Simulation summary

non-crystalline In-Ga oxide of metal composition In:Ga = 1:5, O atom (bonded to 2 In and 1 Ga; to 1 In and 2 Ga without the defect; 2.41 Å from the defect) at an O vacancy (charge +2; the missing O was bonded to 1 In and 2 Ga; nearest metals Ga at 2.4 Å, Ga at 2.6 Å, In at 2.6 Å, In at 3.0 Å and Ga at 3.1 Å) by LAK on r2SCAN geometries (remark: such values missed their lab check; a learned potential made the glass; includes a lasting rearrangement of the glass) => electric quadrupole coupling constant C_Q of the O-17 nucleus 4.60 MHz
ordered Hf0.5Zr0.5O2 in Pc, Sc replacing Hf, polar orthorhombic phase, Hf and Zr in alternate (001) planes, charge +1, spin 1, about C1 symmetry, nucleus: Sc with 7 O at 2.08 to 2.25 Å, part of the defect, 2.15 Å from the atom with the most spin by r2SCAN on HSE06 geometries (remark: not checked against measurements; a lower, rearranged state exists; the sign means little, as η is near 1) => CQ(⁴⁵Sc) 12.0 MHz
monoclinic zirconia in P21/c, pair made of Sc replacing Zr and Cl replacing O, charge 0, on the O site with 3 Zr at 2.05 to 2.16 Å, atom: O with 3 Zr at 2.15 to 2.26 Å and 1 Sc at 2.20 Å, 2.2 Å from the defect by r2SCAN => ground-state partial charge on oxygen from Bader analysis -1.36 e, Δq_Bader(O) relative to the pristine bulk 0.00 e
reaction Pt(MeCp)(CH3)3* → Pt(MeCp)(CH3)2* + CH3* on Pt(111) by harmonic transition-state theory on optB88-vdW//rev-vdW-DF2 (remark: the same calculation in rev-vdW-DF2 missed its lab check on barriers; an adsorbate's ring lies on the surface, and has nearly left its metal; only an estimate, as no saddle converged) => log10 of the reverse reaction rate per site in s⁻¹ at unit coverages and 300 °C -9.9
zinc-blende GaAs in F-43m, C on As's site next to a vacancy of As, net spin 1 μB at charge -1 and 0 μB at charge -2 by HSE06 (remark: one charge is never the lowest (negative U); the pair isn't bound at some charges) => (1-/2-) thermodynamic transition level above the valence band edge 1.13 eV, (1-/2-) thermodynamic transition level below the conduction band edge 0.22 eV
SiO2(101) (α-cristobalite, 4.9 single silanols/nm²), band of the O-H stretch of hydrogen-bonded OH bonded to Hf (mixed with the O-H stretch of weakly hydrogen-bonded OH bonded to Si; one mode per cell) at the reacting site after the step O-HfBr3* + H2O → O-HfBr2(OH)* + HBr (earlier: HfBr4 binds at O-H and loses Br as HBr), lateral cell size 1.6 nm² by r2SCAN+rVV10 (remark: the product may have lower forms) => mean bond distance of the stretching bonds 0.968 Å, longitudinal interatomic force constant (Cartesian IFC) of the bond 45.9 eV/Å², fraction of the band's vibrational character from the assigned motion 59 %, dHB(H···O) 1.93 Å
bixbyite (Ia-3) Y2O3 with a hydroxylated (111) face carrying bridging OH at an areal density of 3.1 nm⁻², C atom (in C2H6In; bonded to 3 H and In; C-In 2.17 Å) of the adsorbed product of the step O-H* + InMe3 → O-InMe2* + CH4, coverage 0.52 × 10¹⁴ cm⁻² by HSE06 ΔSCF on r2SCAN+rVV10 geometries (remark: not checked against measurements; the product may have lower forms) => shift in carbon 1s binding energy from that of carbon bonded to 3 H and In in trimethylindium vapour -1.67 eV
AlCl3 adsorbed on the I-precovered Al-terminated θ-CuAl2(001) surface (6.8 I atoms/nm²), simulation cell of 1.46 nm² in the surface plane by optB88-vdW//rev-vdW-DF2 (remark: the same calculation in rev-vdW-DF2 missed its lab check on clean surfaces; the surface itself rearranges) => surface binding energy of the adsorbate, Eb (negative if bound) -0.81 eV
transfer of one hydrogen atom from HCOOH* to the surface, leaving COOH*, on Rh(111) initially covered with 1.9 Cp rings/nm², simulation cell of 1.57 nm² in the surface plane by optB88-vdW//rev-vdW-DF2 (remark: the same calculation in rev-vdW-DF2 missed its lab check on clean surfaces' barriers; an adsorbed state may be short-lived) => forward activation barrier from the adsorbed reactant 0.46 eV
M-phase (P21/c) HfO2 (-111) film with 6 layers of metal ions and vacuum on both sides, with 2 H2O taken up on each face, doped with 2 N for O and 1 O vacancy per 44 Å² cell, dopants in the outermost cation layer by one-shot HSE06 on r2SCAN+rVV10 orbitals and geometries (remark: not checked against measurements; sensitive to the arrangement of H; the k-mesh can miss a band edge) => ionization energy of the surface near the dopants 6.38 eV, far-side ionization potential (IP) 7.17 eV, EEA at the dopant-side face 0.78 eV, electron affinity of the far surface 1.56 eV, computed E_gap (counting any surface states) 5.61 eV
rhombohedral perovskite lanthanum aluminate, vanadium replacing Al, total magnetization (μB): 2 for q = 0, 3 for q = -1 by DD-r2SCAN (remark: such values missed their lab check) => vertical photoluminescence energy for electron capture at charge 0 0.54 eV, Franck-Condon photoionization energy for electron release from charge -1 2.61 eV, vertical emission energy for recombination of a valence band hole with the defect in charge state -1 3.64 eV, vertical absorption energy for exciting a valence band electron to the defect at charge 0 5.70 eV
a-In–Ga–Zn–O with cation ratio In:Ga:Zn = 5:1:6, Zn atom (bonded to 4 O and 1 H; to 5 O without the defect; 2.22 Å from the defect) at an O vacancy holding one H (charge +1; as H on metal; the missing O was bonded to 2 In and 2 Zn; nearest metals In at 1.8 Å, In at 2.1 Å, Zn at 2.4 Å, Zn at 2.7 Å and Zn at 2.9 Å) by LAK on r2SCAN geometries (remark: such values missed their lab check; a learned potential made the glass; includes a lasting rearrangement of the glass) => ⁶⁷Zn quadrupole coupling constant (C_Q) 19.1 MHz